DFT results

According to LAK, Zn$_{2}$Mg$_{3}$O$_{5}$ (R$\bar{3}$m) (8 GPa) has an average electron effective mass of 0.38 mₑ.

According to PBE, Ti$_{3}$HfO$_{8}$ (Cmmm) (+1.5% (010) biaxial strain) (remark: doubtful) has an average electron effective mass of 1.08 mₑ.

At the r2SCAN level, pretulite (ScPO$_{4}$) (remark: doubtful) shows an average electron effective mass of 4.75 mₑ.

At the PBE level, SnTiPb$_{2}$O$_{6}$ (P4/mmm) (remark: doubtful) shows an average electron effective mass of 0.76 mₑ.

At the mBJ level, GeSi$_{2}$ (C2/c) (-3.6% (001) biaxial strain) shows an average electron effective mass of 0.29 mₑ.

At the PBEsol level, AlBNAs (P3m1) shows an average electron effective mass of 0.26 mₑ.

At the r2SCAN+rVV10 level, Mn$_{2}$STe (Pm) (uniaxially strained by +1.5% along [100]) shows an average electron effective mass of 1.57 mₑ.

According to r2SCAN, K$_{2}$SbNbO$_{6}$ (Pm) has an average electron effective mass of 0.27 mₑ.